The reaction CCTBA → Co2(CO)5(C6H10)* + CO* (CCTBA = dicobalt hexacarbonyl tert-butylacetylene) at a full inhibitor layer of butanethiol (bound by BuSH → C4H9S* + ½ H2; 5.6 per nm²), less one molecule per cell, on TiN(100) (clean surface) (1.78 nm² cell) was studied in rev-vdW-DF2//r2SCAN+rVV10 (remark: not checked against measurements; from a constrained structure, not a true saddle; the reference layer relaxed to a lower form), where its transition-state energy (relative to the separated reactants) equals 4.74 eV and its shift of the transition-state energy by the inhibitor (inhibited less uninhibited surface, each at its best site) equals 6.14 eV.